[HISS] one N atom replacing one O atom in amorphous In-Ga-Zn oxide (In:Ga:Zn atomic ratio 1:2:1), 3-fold O site, pre-defect distances 1.87/1.91 Å to Zn and 1.99 Å to In (remark: a learned potential made the glass; not checked against measurements, and a related check on crystals missed; a single hole may be bound too weakly; one site in one model; includes a lasting rearrangement of the glass): Ec − ε(1+/0) = 1.66 eV, Ec − ε(0/1−) = 0.85 eV, ε(1+/0) − Ev = 2.16 eV, ε(0/1−) − Ev = 2.97 eV
[rev-vdW-DF2] clean Si(001)-2×1, band of the bend of GeH bonded to three Si (2 modes per cell) at the reacting site after the step AsH3(g) → AsH2* + H* (at the two atoms of one dimer (bare Si and bare Ge)), 2.4 nm² cell (remark: the product may have lower forms): intensity-weighted harmonic frequency ΣI_iω_i/ΣI_i = 543 cm⁻¹
[rev-vdW-DF2//r²SCAN+rVV10] β-Si3N4(0001) with 6.0 OH and 6.0 NH per nm², carrying the product of Ru(dmbd)(CO)3 → Ru(dmbd)(CO)2* + CO, reaction Ru(dmbd)(CO)2* + H2 → Ru(dmbd)(CO)2(H2) (which leaves the surface), in-plane cell area 1.50 nm² (remark: not checked against measurements; the saddle may be that of another motion; the slab has a lower form): activation energy Ea referenced to the adsorbed state = 0.45 eV, apparent barrier (transition state vs. separated reactants) = 0.37 eV
[harmonic transition-state theory on r²SCAN+rVV10//rev-vdW-DF2] elementary step HCHO* + * → CH₂* + O* on NiSi₂(111) with Si termination (remark: the same calculation in rev-vdW-DF2 missed its lab check on barriers): log10 k_fwd (s⁻¹) at 200 °C = 2.9, log10 k_fwd (s⁻¹) at 300 °C = 4.7, log10 k_fwd (s⁻¹) at 400 °C = 6.1, log10 kb (s⁻¹ per site, unit coverages) at 300 °C = 4.7, log10 of the reaction probability per incident gas molecule at 300 °C = 0.0
[r²SCAN+rVV10] polar Pca2₁ phase of Hf₀.₅Zr₀.₅O₂ with 6.25 cat.% Ce, biaxially strained (-2%) (001) film, single Hf₁₅Zr₁₅Ce₂O₆₄ SQS, coherent polarization reversal, O-crossing path through Pbcm (cation planes traversed) (remark: not checked against measurements): ΔEsw (switching barrier) = 125.9 meV per formula unit, ΔE between final and initial polarization states, E_final − E_initial, with dopants kept on their original sites = -0.3 meV per formula unit, half the switched polarization along c = 67.5 μC/cm²
[r²SCAN + T-matrix and Boltzmann transport] tetragonal rutile SnO₂, calcium substitutional on tin (Ca_Sn), q = -2, n_def = 1 × 10²⁰ cm⁻³, no scattering by free carriers (remark: this method missed its lab check on dopants that give free carriers; the defect's scattering is probably a little low): κL (⊥ c, 300 K) = 33.5 W/m·K, lattice thermal conductivity along the c axis at room temperature = 46.0 W/m·K
[GGA-PBEsol] Cu [Fm3̄m, #225], substitutional Zn on the Cu site at the 1/2⟨110⟩ edge dislocation, 1/2⟨110⟩(111) slip system, dislocation line along ⟨112⟩, one defect every 8.7 Å along the dislocation (remark: the same calculation in r2SCAN missed its lab check): defect–dislocation interaction energy, with attraction counted as positive = 0.09 eV
[PBEsol + Boltzmann transport with a constant mean free path] HfRuSi [Ima2, #46], after r2SCAN structural relaxation, unit cell with c < a < b (remark: not checked against measurements): transverse orbital magnetoresistance Δρ/ρ at Bλ = 100 T nm (averaged over three axes) = 1.9 %, transverse orbital magnetoresistance Δρ/ρ at Bλ = 1000 T nm (averaged over three axes) = 43 %, three-axis-averaged longitudinal orbital magnetoresistance at Bλ = 100 T·nm = 0.55 %, three-axis-averaged longitudinal orbital magnetoresistance at Bλ = 1000 T·nm = 10 %
[PBEsol ΔSCF on r²SCAN+rVV10 geometries] bare Ge(100), with buckled dimers (p(2×2)), Mo atom (in ClMoO2; bonded to 2 O and Cl, and to 2 Ge of the surface) of the adsorbed product of the step MoO2Cl2 → MoO2Cl* + Cl*, coverage 0.78 per nm² (remark: its lab check passed, but had no case like this; its calibration, in a metal, may not carry over; the product may have lower forms; less sure, as electrons probably drifted into a level that the hole pulls down; less sure for a transition metal in a compound): Mo 3d5/2 XPS binding energy referred to the vacuum level of the surface before adsorption and calibrated to a single measured peak = 234.58 eV
[rev-vdW-DF2] reaction Ru(acac)2(CO)* → Ru(acac)2* + CO* on Ru(0001), acac: acetylacetonate: Ru-C bond length in the transition state (breaking bond) = 3.16 Å, rigid-slab imaginary frequency at the first-order saddle point, given as a positive number = 104 cm⁻¹, q_Bader(ads) at the TS = -1.20 e, zero-point energy correction to the forward activation energy = -0.01 eV
[PBEsol ΔSCF on r²SCAN geometries] alpha-Al₂O₃ [R3̄c, #167], silicon substitutional on aluminum adjacent to hydrogen at an interstitial site (Si_Al–Hᵢ), charge 0, atom: Si with 1 H at 1.39 Å and 5 O at 1.75 to 1.95 Å, part of the defect (remark: such values missed their lab check; the frozen core may make Si's shifts 10 to 20% too large): Si 2p XPS chemical shift vs. Si on the Al site (q = +1) = -1.79 eV
[binary-encounter-Bethe (BEB) theory on Hartree-Fock orbitals with an ωB97M-V threshold] gaseous Sn(NMe2)2, name: bis(dimethylamido)tin (remark: not checked against measurements): total ionisation cross section σ_ion for 8 eV electrons = 0.114 Å², total ionisation cross section σ_ion for 10 eV electrons = 0.834 Å², total ionisation cross section σ_ion for 12 eV electrons = 1.94 Å², total ionisation cross section σ_ion for 15 eV electrons = 3.84 Å², total ionisation cross section σ_ion for 20 eV electrons = 8.05 Å², total ionisation cross section σ_ion for 30 eV electrons = 14.2 Å²